wurtzite ZnO, Cu-S pair (Cu_Zn–S_O), charge 0, spin 1/2, about Cs symmetry, nucleus: O with 3 Zn at 1.94 Å and 1 Cu at 2.12 Å, 2.12 Å from the atom with the most spin; r2SCAN on HSE06 geometries; quadrupole coupling eQVzz/h of ¹⁷O: 1.91 MHz; net spin on the atom (in its Voronoi cell): 0.006 electrons
monoclinic ZrO₂ (P2₁/c), N-Ti pair (N_O–Ti_Zr), charge 0, spin 1/2, on the O site with 3 Zr at a mean 2.09 Å, about C1 symmetry, nucleus: O with 3 Zr at 2.03 to 2.18 Å, 2.82 Å from the atom with the most spin; PBEsol on HSE06 geometries (remark: this charge is never the stable one; the sign means little, as η is near 1); quadrupole coupling eQVzz/h of ¹⁷O: -0.89 MHz
beta-Ga₂O₃ (C2/m), Cd on the Ga site, charge +1, spin 1, on the Ga site with 6 O at a mean 2.00 Å, about Cs symmetry, nucleus: O with 2 Ga at 1.83 Å and 1 Cd at 2.06 Å, 3.14 Å from the atom with the most spin; r2SCAN on HSE06 geometries; quadrupole coupling eQVzz/h of ¹⁷O: 7.85 MHz; net spin on the atom (in its Voronoi cell): 0.154 electrons
α-Al₂O₃ (R-3c), Ru interstitial, charge +3, spin 1/2, about C1 symmetry, nucleus: O with 3 Al at 1.86 to 2.11 Å and 1 Ru at 1.93 Å, 1.93 Å from the atom with the most spin; r2SCAN on HSE06 geometries; quadrupole coupling eQVzz/h of ¹⁷O: -3.30 MHz; net spin on the atom (in its Voronoi cell): 0.068 electrons
monoclinic HfO₂, C-Zr pair (C_O–Zr_Hf), charge +1, spin 1/2, on the O site with 3 Hf at a mean 2.08 Å, about C1 symmetry, nucleus: O with 1 C at 1.45 Å, 2 Hf at 2.21 Å and 1 Zr at 2.22 Å, 1.45 Å from the atom with the most spin; r2SCAN on HSE06 geometries; quadrupole coupling eQVzz/h of ¹⁷O: -7.29 MHz; net spin on the atom (in its Voronoi cell): 0.076 electrons
rutile TiO2 (P42/mnm), Al on Ti's site next to Mg on Ti's site, charge 0, spin 1/2, about C1 symmetry, nucleus: O with 3 Ti at 1.92 to 2.03 Å, 2.98 Å from the atom with the most spin; r2SCAN on HSE06 geometries (remark: a lower, rearranged state exists); quadrupole coupling eQVzz/h of ¹⁷O: 1.48 MHz; net spin on the atom (in its Voronoi cell): 0.042 electrons
HfZrO4 (Pc), Cr on Hf's site, polar orthorhombic phase, Hf and Zr in alternate (001) planes, charge 0, spin 1, about C1 symmetry, nucleus: O with 1 Cr at 1.79 Å, 1 Hf at 2.32 Å and 1 Zr at 2.32 Å, 1.79 Å from the atom with the most spin; r2SCAN on HSE06 geometries; quadrupole coupling eQVzz/h of ¹⁷O: 4.13 MHz; net spin on the atom (in its Voronoi cell): -0.046 electrons
MgO (Fm-3m), N-Na pair (N_O–Na_Mg), charge +1, spin 1/2, about Cs symmetry, nucleus: O with 6 Mg at 2.09 to 2.15 Å, 2.71 Å from the atom with the most spin, mean of 2 alike; r2SCAN on HSE06 geometries (remark: this charge is never the stable one; the sign means little, as η is near 1); quadrupole coupling eQVzz/h of ¹⁷O: -0.76 MHz
HfSiO4 (I41/amd), F on O's site next to P on Si's site, charge -1, spin 1/2, about C1 symmetry, nucleus: O with 1 P at 1.78 Å and 2 Hf at 2.04 to 2.08 Å, 1.78 Å from the atom with the most spin; r2SCAN on HSE06 geometries (remark: this charge is never the stable one; the sign means little, as η is near 1); quadrupole coupling eQVzz/h of ¹⁷O: -2.98 MHz
alpha-quartz SiO₂, Ga-Ge pair (Ga_Si–Ge_Si), charge +1, spin 1, about C1 symmetry, nucleus: O with 1 Si at 1.61 Å and 1 Ga at 1.74 Å, 2.82 Å from the atom with the most spin; r2SCAN on HSE06 geometries; quadrupole coupling eQVzz/h of ¹⁷O: -4.69 MHz; net spin on the atom (in its Voronoi cell): 0.141 electrons